formula & space group & theory & theoretical band gap [eV] \\
\hline
AgTaWO6 & P-31c & r²SCAN & 1.95 \\